Computed values

* SrCaAuSi₃ [Fmmm, orthorhombic]: r2SCAN reflectance (450 nm) 46 %, reflectance (550 nm) 43 %, reflectance (633 nm) 39 %, reflectance (650 nm) 38 %
* Sr₂Pt₄AgIn₃ [P4̄m2, tetragonal]: r2SCAN reflectance (450 nm) 52 %, reflectance (550 nm) 59 %, reflectance (633 nm) 59 %, reflectance (650 nm) 60 %
* Hf₂MnRh [Fm3̄m, cubic]: r2SCAN reflectance (450 nm) 51 %, reflectance (550 nm) 51 %, reflectance (633 nm) 54 %, reflectance (650 nm) 54 %
* WMo₂Cr [P4/mmm, tetragonal]: r2SCAN reflectance (450 nm) 58 %, reflectance (550 nm) 60 %, reflectance (633 nm) 58 %, reflectance (650 nm) 58 %
* Y₆C₂TeS₃ [C2/m, monoclinic]: r2SCAN reflectance (450 nm) 26 %, reflectance (550 nm) 24 %, reflectance (633 nm) 25 %, reflectance (650 nm) 24 %
* La₂IrAu₃Ge₄ [P4mm, tetragonal]: r2SCAN reflectance (450 nm) 45 %, reflectance (550 nm) 48 %, reflectance (633 nm) 47 %, reflectance (650 nm) 49 %
* V₅TcSi₂ [P4̄m2, tetragonal]: r2SCAN reflectance (450 nm) 59 %, reflectance (550 nm) 60 %, reflectance (633 nm) 59 %, reflectance (650 nm) 59 %
* Mg4AuSn2 [Cmmm]: r2SCAN reflectance (450 nm) 68 %, reflectance (550 nm) 64 %, reflectance (633 nm) 60 %, reflectance (650 nm) 59 %
* Sr₃Au₂Al₇ [R3̄m, rhombohedral]: r2SCAN reflectance (450 nm) 56 %, reflectance (550 nm) 59 %, reflectance (633 nm) 62 %, reflectance (650 nm) 63 %
* YPdSn [P6̄2m, hexagonal]: r2SCAN reflectance (450 nm) 44 %, reflectance (550 nm) 42 %, reflectance (633 nm) 43 %, reflectance (650 nm) 43 %
* BaSrPd₄Ge₂ [P6̄m2, hexagonal]: r2SCAN reflectance (450 nm) 40 %, reflectance (550 nm) 49 %, reflectance (633 nm) 54 %, reflectance (650 nm) 59 %
* SrRh₆Sn₃Sb [P6̄m2, hexagonal]: r2SCAN reflectance (450 nm) 47 %, reflectance (550 nm) 50 %, reflectance (633 nm) 55 %, reflectance (650 nm) 56 %
* BaRh₃As₂ [C2/m, monoclinic]: r2SCAN reflectance (450 nm) 45 %, reflectance (550 nm) 52 %, reflectance (633 nm) 54 %, reflectance (650 nm) 55 %
* ZnGaBi [F4̄3m, cubic]: r2SCAN reflectance (450 nm) 79 %, reflectance (550 nm) 80 %, reflectance (633 nm) 79 %, reflectance (650 nm) 79 %
* Ti₂VAg [P4/mmm, tetragonal]: r2SCAN reflectance (450 nm) 54 %, reflectance (550 nm) 57 %, reflectance (633 nm) 54 %, reflectance (650 nm) 54 %
* La₂NiPt₃Sn₄ [P4̄m2, tetragonal]: r2SCAN reflectance (450 nm) 38 %, reflectance (550 nm) 52 %, reflectance (633 nm) 50 %, reflectance (650 nm) 51 %
* Ca₃LaAl₈ [R3m, rhombohedral]: r2SCAN reflectance (450 nm) 59 %, reflectance (550 nm) 59 %, reflectance (633 nm) 60 %, reflectance (650 nm) 60 %
* Ca₄TlPb₃ [P4/mmm, tetragonal]: r2SCAN reflectance (450 nm) 36 %, reflectance (550 nm) 66 %, reflectance (633 nm) 80 %, reflectance (650 nm) 82 %
* Sc3Ag2Zn3 [P-62m]: r2SCAN reflectance (450 nm) 46 %, reflectance (550 nm) 59 %, reflectance (633 nm) 62 %, reflectance (650 nm) 61 %
* Ag₂CuAl [P4mm, tetragonal]: r2SCAN reflectance (450 nm) 66 %, reflectance (550 nm) 65 %, reflectance (633 nm) 73 %, reflectance (650 nm) 74 %
* BaMgPt₂Zn [I4̄m2, tetragonal]: r2SCAN reflectance (450 nm) 47 %, reflectance (550 nm) 47 %, reflectance (633 nm) 48 %, reflectance (650 nm) 47 %
* Ta2RhPt [I4/mmm]: r2SCAN reflectance (450 nm) 55 %, reflectance (550 nm) 60 %, reflectance (633 nm) 57 %, reflectance (650 nm) 57 %
* Zr₃Ta₄ [I4/mmm, tetragonal]: r2SCAN reflectance (450 nm) 46 %, reflectance (550 nm) 54 %, reflectance (633 nm) 62 %, reflectance (650 nm) 64 %
* PaPdP₂ [I4/mmm, tetragonal]: r2SCAN reflectance (450 nm) 51 %, reflectance (550 nm) 50 %, reflectance (633 nm) 55 %, reflectance (650 nm) 55 %